DFT results

compound  symmetry  system  functional  remark  result
Na2TiCl6  P-3m1  -  r2SCAN+SOC  doubtful  mean electron effective mass 2.30 electron masses
MgZr2Au  P4mm  -  MS-B86bl  -  formation energy -0.37 eV per atom
ordered Ba₀.₅Sr₀.₅Ge₂Sb₂  No. 10  -  DFT (LDA)  -  volume 27.4 Å³ per atom
B4N3P  Cm  -  r2SCANh  -  calculated band gap 1.70 eV
FeIn₂  No. 69  -  SevenNet-l3i5 (machine-learned potential)  not the ground state  formation energy 0.09 eV per atom
Mn₃Pb  No. 225  -  HISS  not the ground state  volume 22.1 Å³ per atom
2H delafossite AlAuO₂  -  -  DFT (r2SCAN)  -  formation energy -2.13 eV per atom
AsNb  No. 160  lattice parameters set to ZrAs values  DFT-PBEsol  -  resistivity times mean free path, ρλ (in the basal plane) 11.68 10⁻¹⁶ Ω m²; resistivity times mean free path, ρλ (along c) 9.429 10⁻¹⁶ Ω m²